At the PBE0-D3(BJ)//ωB97X-D3(BJ) level, the gas-phase formation of Ta(CH3O)3Cl2 and HCl from Ta(CH3O)2Cl3 and CH3OH by protonolysis (remark: the same calculation in ωB97M-V missed its lab check on activation energies; the saddle lies below the separated products) shows an enthalpy of the singlet transition state relative to the separated reactants at 298 K of -6.4 kJ mol⁻¹.

At the ωB97M-V//ωB97X-D3(BJ) level, the gas-phase ligand-exchange reaction SiF(CH3)3 + Al(CH3)3 → Si(CH3)4 + Al(CH3)2F (remark: not checked against measurements) shows an enthalpy of the singlet transition state relative to the separated reactants at 298 K of 63.7 kJ mol⁻¹.

At the ωB97M-V//ωB97X-D3(BJ) level, the gas-phase formation of TaBrF4 and HF from TaF5 and HBr by protonolysis (remark: this method missed its lab check on activation energies; the saddle lies below the separated products) shows an enthalpy of the singlet transition state relative to the separated reactants at 298 K of 20.0 kJ mol⁻¹.

At the r²SCAN-D4//ωB97X-D3(BJ) level, the gas-phase protolysis SiH2Cl2 + CH3C(O)OH → SiH2ClOC(CH3)(O) + HCl (remark: the same calculation in ωB97M-V missed its lab check on activation energies) shows an enthalpy of the singlet transition state relative to the separated reactants at 298 K of 39.3 kJ mol⁻¹.

According to ωB97M-V//ωB97X-D3(BJ), the gas-phase protolysis Ta(CH3O)Br4 + CH3OH → Ta(CH3O)2Br3 + HBr (remark: this method missed its lab check on activation energies) has an enthalpy of the singlet transition state relative to the separated reactants at 298 K of -14.5 kJ mol⁻¹.

At the ωB97M-V//ωB97X-D3(BJ) level, the gas-phase abstraction Rh(EtCp)(CO)2 + O → Rh(cyclo[C(CHCH3)CHCHCHCH])(CO)2 + OH (remark: this method missed its lab check on activation energies) shows an activation enthalpy at 298 K relative to the separated reactants on the triplet surface of -37.9 kJ mol⁻¹.

According to PBE0-D3(BJ)//ωB97X-D3(BJ), the formation of CH3SiHClSi(CH3)2CH3 from Si(CH3)4 and SiHCl via gas-phase insertion (remark: the same calculation in ωB97M-V missed its lab check on activation energies) has an enthalpy of the singlet transition state relative to the separated reactants at 298 K of 44.8 kJ mol⁻¹.

According to ωB97M-V//ωB97X-D3(BJ), the gas-phase formation of SiH(CH3)(OCH3)2 and CH4 from SiH(CH3)2(OCH3) and CH3OH by protonolysis (remark: this method missed its lab check on activation energies) has an enthalpy of the singlet transition state relative to the separated reactants at 298 K of 149.9 kJ mol⁻¹.